orthorhombic gallium oxybromide in Pmmn, no. 59 | rVV10 | compression modulus 46 GPa
rhombohedral CTa2Zn2 in R-3m, no. 166 | DFT-PBEsol | compression modulus 146 GPa
cubic silver thiophosphate in P-43m, no. 215 | DFT-PBEsol | compression modulus 66 GPa
trigonal CuRh2Ti3 in P-3m1, no. 164 | MACE-MPA-0 (machine-learned potential) | compression modulus 163 GPa
rhombohedral Nb3Pd2Ti3 in R32, no. 155 | PET-OMat-S (machine-learned potential) | compression modulus 152 GPa
monoclinic C2CuSc2 in C2/m, no. 12 | PET-OMat-S (machine-learned potential) (remark: doubtful: it relaxed to a cell whose proportions differ from the given one's by over 8%) | compression modulus 102 GPa
BeSiSb2 in Amm2 | DFT-PBEsol | compression modulus 60 GPa
ZrRhAl5 in P4/mmm | SOGGA | compression modulus 124 GPa
trigonal Al2CuNi3 in P3m1, no. 156 | DFT-PBEsol | compression modulus 164 GPa
orthorhombic Fe3GaPt4 in Pmmm, no. 47 | PET-OMat-S (machine-learned potential) | compression modulus 194 GPa
rhombohedral potassium hexaiodotellurate in R-3, no. 148 | HSE06+D3 | compression modulus 9 GPa
tetragonal FeGa2Pt in P4/mmm, no. 123 | SevenNet-0 (machine-learned potential) | compression modulus 114 GPa